At the PET-OMAD-S (machine-learned potential) level, Ta2NbMoC2 [No. 156] shows a formation enthalpy of -0.5 eV per atom.